Calculated properties

Task: estimate the r2SCAN on r2SCAN+rVV10 geometries result for a C atom (in C7H5CoO2; bonded to O and Co) of reacted CoCp(CO)2 (inserted into a surface Si-O bond) on dried amorphous SiO2, with strained, exposed Si and 1.4 free OH per nm² (coverage 0.69 per nm²) (remark: one small patch, and a learned potential made the glass; the surface is metastable, as it has a lower form; other products may be lower).
Answer: ground-state Bader charge of C 0.99 e

Task: estimate the r2SCAN+rVV10 result for N2O(ads) on bare β-phase Si3N4(0001) (non-dissociative adsorption, θ = 0.67 nm⁻²) (remark: the surface is metastable, as it has a lower form).
Answer: length of the shortest adsorbate-to-surface N-Si bond 2.16 Å, length of the shortest adsorbate-to-surface O-Si bond 1.69 Å, shortest bond from adsorbed N to substrate N 1.37 Å, maximum change in N–O bond length upon adsorption 0.197 Å and largest Δr(N–N) upon adsorption 0.135 Å

Q: What does ωB97M-V without VV10//ωB97X-D3(BJ) give for gaseous V(O)Me (name: methyloxovanadium) (remark: not checked against measurements)?
A: The average static electronic dipole polarizability is 8.34 Å³.

Task: estimate the transition-state theory on ωB97M(2)//PBE0-D3(BJ) result for the gas-phase reaction ZrCl3(NHEt) → ZrCl3(NH2) + C2H4 (remark: not checked against measurements).
Answer: log10[k∞(200 °C)/s⁻¹] -20.7, log10[k∞(300 °C)/s⁻¹] -14.7 and log10[k∞(400 °C)/s⁻¹] -10.4

Task: estimate the rev-vdW-DF2 result for the reaction CH2CCHCCH* → CHCCHCCH* + H* on Al/Co-terminated CoAl(110) (remark: not checked against measurements).
Answer: reaction energy with each species adsorbed separately -0.40 eV

Task: estimate the optB88-vdW//rev-vdW-DF2 result for cleavage of hydrogen from surface-bound CH3CCHCCH3, with CH3CCHCCH2 and H both staying adsorbed, on RuAl(100) terminated by aluminum (remark: the same calculation in rev-vdW-DF2 missed its lab check).
Answer: activation energy from the adsorbed reactant 1.24 eV

Task: estimate the HSE06 on r2SCAN+rVV10 geometries result for t-phase ZrO2 (space group P42/nmc) (pinned to the (011) surface mesh of the polar phase at 0% biaxial strain, own lowest-energy film orientation) (remark: not checked against measurements).
Answer: theoretical band gap E_g 5.8 eV

Task: estimate the HSE06-D3(BJ)//r2SCAN+rVV10 result for the reaction SiH2Cl* + H* → SiH2* + HCl(g) (elimination from an adsorbed fragment; the group's Cl leaves with the other site's H, and its Si atom bonds to that site) at two neighbouring top atoms (C-SiH2Cl and C-H) on 4H-SiC(000-1) passivated with hydrogen except at the sites involved (in-plane supercell area of 0.98 nm²) (remark: not checked against measurements).
Answer: activation energy 2.88 eV and E(TS) − E(adsorbed products) 0.32 eV

Task: estimate the r²SCAN result for an O atom (bonded to 2 In and 2 Zn; 2.75 Å from the defect) at an O vacancy (charge +2; the missing O was bonded to 1 In and 3 Zn; nearest metals Zn at 2.0 Å, Zn at 2.3 Å, In at 2.4 Å, Zn at 2.6 Å and Zn at 3.3 Å) in amorphous In-Ga-Zn-O (In:Ga:Zn = 1:1:4) (remark: such values missed their lab check; a learned potential made the glass; the sign means little, as η is near 1).
Answer: C_Q(¹⁷O) 2.45 MHz and quadrupolar asymmetry 0.91

Q: What does r2SCAN+rVV10 give for a free-standing (110) film of 8 cation layers cut from monoclinic (P21/c) HfO2 (with 3 NH3 taken up on each face per 38 Å² cell) (remark: not checked against measurements)?
A: The layer-averaged bond length for cation layer 1 (layer 1 outermost, both faces averaged) is 2.116 Å, the layer-averaged bond length for cation layer 2 (layer 1 outermost, both faces averaged) is 2.139 Å, the layer-averaged bond length for cation layer 3 (layer 1 outermost, both faces averaged) is 2.123 Å and the layer-averaged bond length for cation layer 4 (layer 1 outermost, both faces averaged) is 2.126 Å.

Task: estimate the r²SCAN result for an O atom (bonded to 2 In and 1 Zn at 1.99 to 2.09 Å) in amorphous In-Ga-Zn oxide (In:Ga:Zn = 3:1:1) (defect-free, quenched sample 2) (remark: such values missed their lab check; a learned potential made the glass; the sign means little, as η is near 1).
Answer: C_Q(¹⁷O) 2.60 MHz and quadrupolar asymmetry 0.92

Task: estimate the scalar-relativistic CCSD(T) result for an isolated Ti⁰–La⁰ atom pair (state: lowest found, energy reference: free atoms) (remark: not checked against measurements; less sure, as one determinant describes the pair poorly).
Answer: interaction energy ΔE_int at 1.8 Å 3.434 eV, interaction energy ΔE_int at 2 Å 0.081 eV and interaction energy ΔE_int at 2.2 Å -1.002 eV